{"formula": "SrCaIr₃O₈", "sg": "R3m, #160", "xc": "GGA-PBEsol", "lattice constant a [Å]": 6.300, "lattice constant c [Å]": 15.15}